First-principles data

Compound, Symmetry, Case, Functional, Remark, Result
trigonal Ir1 Li1 Mn1 O6, "P-31c, #163", -, DFT-PBEsol, doubtful, spin polarisation near the Fermi level -7.39 %; largest spin moment on one atom 2.110 μB; energy relative to the P312 order -1.606 meV/atom
orthorhombic C₄H₃IN₂, "Pnma, #62", -, PBEsol+D3(BJ), -, electron effective mass 1.05 m_e
hexagonal Ne, "P6₃/mmc, #194", -, r²SCAN+D3(BJ), doubtful: two programs disagree under rVV10, volume 17.3 Å³/atom
tetragonal Cl2 Cr1 F4 La1, "I4/mmm, #139", spins ferromagnetic, hybrid DFT (HSE06), -, largest spin moment on one atom 2.876 μB
CaWO4, I41/a, +1% biaxial strain in the (100) plane, hybrid DFT (HSE06), -, calculated band gap 5.57 eV
Ca3NbN3, Cmcm, -, DFT (r2SCAN), -, volume 17.1 Å³/atom
orthorhombic C1 Mo1 N1 Ti3, "Amm2, #38", -, vdW-DF2, -, density of states within about 0.2 eV of the Fermi level 0.537 states/eV per atom
tetragonal Al6 Cu1, "I4/mmm, #139", -1.5% biaxial strain in the (001) plane, DFT (r2SCAN), -, lattice constant a 2.769 Å; lattice constant c 27.22 Å; density 3.586 g/cm³; mean distance to the nearest neighbour 2.691 Å; shortest distance from Cu to its first shell of neighbours 2.586 Å; longest distance from Cu to its first shell of neighbours 2.769 Å
orthorhombic Cu5 V1, "Cmmm, #65", -, N12, -, formation energy 0.20 eV/atom
SrCu4Sn, F-43m, -, DFT (r2SCAN), without LO-TO splitting, highest zone-center phonon 209 cm-1
hexagonal Co1 Pd1 S2, "P-6m2, #187", -, OFR2, -, formation energy -0.26 eV/atom
LuInSc2Tl4Se8, C2/m, at 1 GPa, DFT (r2SCAN), -, reflectance at 589 nm 31.73 %; refractive index at 589 nm 3.565; extinction coefficient at 589 nm 0.213; refractive index at 193 nm 1.193; extinction coefficient at 193 nm 2.083
trigonal Al5 As4 In1 P2, "P3m1, #156", -1.5% biaxial strain in the (0001) plane, r²SCAN+D3(BJ), -, hole mass (harmonic mean over directions) 0.309 m_e; median energy of the optical transitions 4.927 eV
cubic In7 Te1, "Fm-3m, #225", -, DFT (LDA), -, calculated band gap 0.00 eV
rhombohedral CH₆F₆N₃P, "R-3m, #166", -, MS-B86bl, doubtful: it includes the strain energy of another functional's geometry, formation energy -1.19 eV/atom
hexagonal Cl2 Hg1 K1 N1 O3, "P6₃/mmc, #194", -, LAK, doubtful: it includes the strain energy of another functional's geometry, formation energy -0.95 eV/atom